Within r2SCAN+rVV10, orthorhombic Cu1 Pu1 Rb1 S3 (Cmcm) is found to have an average Bader volume of Rb of 26.8 Å³, an average Bader volume of Cu of 13.3 Å³, an average Bader volume of Pu of 18.4 Å³ and an average Bader volume of S of 29.1 Å³.
monoclinic Ca1 Mo2 O7 (P2₁) was studied in DFT-r2SCAN, where its average Bader volume of Ca equals 12.1 Å³, its average Bader volume of Mo equals 11.7 Å³ and its average Bader volume of O equals 19.2 Å³.
triclinic C₁₂H₁₄N₄O₄ (P1̄) was studied in r2SCAN+rVV10, where its average Bader volume of C equals 8.8 Å³, its average Bader volume of H equals 6.1 Å³, its average Bader volume of O equals 15.4 Å³ and its average Bader volume of N equals 10.0 Å³.
Within DFT-r2SCAN, monoclinic Al1 Pd3 Sr3 (C2/m) is found to have an average Bader volume of Sr of 21.2 Å³, an average Bader volume of Pd of 34.7 Å³ and an average Bader volume of Al of 12.7 Å³.
Co2Ga (I4/mmm) was studied in DFT-r2SCAN, where its average Bader volume of Co equals 11.6 Å³ and its average Bader volume of Ga equals 12.1 Å³.
Within DFT-r2SCAN, orthorhombic Ga1 N1 Ta3 (Cmcm) is found to have an average Bader volume of Ta of 14.9 Å³, an average Bader volume of Ga of 16.7 Å³ and an average Bader volume of N of 10.1 Å³.
trigonal Ga1 Mo2 Nb6 (P3̄m1) was studied in DFT-r2SCAN, where its average Bader volume of Nb equals 16.4 Å³, its average Bader volume of Mo equals 19.4 Å³ and its average Bader volume of Ga equals 16.7 Å³.
Within DFT-r2SCAN, tetragonal Mg1 Pd4 Y3 (P4/mmm) is found to have an average Bader volume of Y of 15.0 Å³, an average Bader volume of Mg of 6.7 Å³ and an average Bader volume of Pd of 27.4 Å³.
Within r2SCAN+U, triclinic Mn1 O2 Rb1 (P1̄) is found to have an average Bader volume of Rb of 25.8 Å³, an average Bader volume of Mn of 10.5 Å³ and an average Bader volume of O of 15.7 Å³.
YAgBr4 (C2/m) was studied in r2SCAN+rVV10, where its average Bader volume of Ag equals 20.3 Å³, its average Bader volume of Y equals 14.7 Å³ and its average Bader volume of Br equals 36.4 Å³.
Within r2SCAN+rVV10, monoclinic Cs3 Pr2 Tb1 Te6 (C2/m) is found to have an average Bader volume of Cs of 40.4 Å³, an average Bader volume of Pr of 22.5 Å³, an average Bader volume of Tb of 18.8 Å³ and an average Bader volume of Te of 50.7 Å³.
Sc3RhCu2 (P-3m1) was studied in DFT-r2SCAN, where its average Bader volume of Sc equals 11.1 Å³, its average Bader volume of Rh equals 26.4 Å³ and its average Bader volume of Cu equals 20.7 Å³.